r2SCAN shifted to the HSE06 gap predicts that AuScS₂ in C2/c has a theoretical onset above band gap of 0.67 eV, an onset of direct absorption at 10 per μm of 2.63 eV, a direct absorption at 589 nm of 0.093 per μm and an efficiency of an ideal solar cell 0.5 μm thick by direct absorption of 10.3 %. r2SCAN+rVV10 shifted to the HSE06 gap gives Rb₂Ag₂PuSe₄ in C2/m a theoretical onset above band gap of 0.40 eV, an onset of direct absorption at 10 per μm of 1.22 eV, a direct absorption at 589 nm of 6.1 per μm and an efficiency of an ideal solar cell 0.5 μm thick by direct absorption of 18.8 %. r2SCAN+rVV10 shifted to the HSE06 gap predicts that SrLaGaS₄ in P2₁/m has a theoretical onset above band gap of 1.09 eV, an onset of direct absorption at 10 per μm of 3.97 eV, a direct absorption at 589 nm of 0.00 per μm and an efficiency of an ideal solar cell 0.5 μm thick by direct absorption of 1.4 %. r2SCAN+rVV10 shifted to the HSE06 gap predicts that Rb₃KAu₂Bi₂ in Pm has a theoretical onset above band gap of 0.38 eV, an onset of direct absorption at 10 per μm of 2.13 eV, a direct absorption at 589 nm of 7.6 per μm and an efficiency of an ideal solar cell 0.5 μm thick by direct absorption of 22.5 %.